Calculated properties

1. Zn2GeO4 (space group R-3), at 600 K: r²SCAN lattice thermal conductivity (a) 2.0 W/(m K), lattice thermal conductivity (b) 2.0 W/(m K), lattice thermal conductivity (c) 3.5 W/(m K)
2. CoPt2O6 (space group P-31m), at 300 K: r²SCAN+U (remark: metallic, and in good metals electrons carry most of the heat; the lattice part leaves out scattering by electrons, so may be too high) lattice thermal conductivity (a) 26 W/(m K), lattice thermal conductivity (b) 26 W/(m K), lattice thermal conductivity (c) 9.5 W/(m K)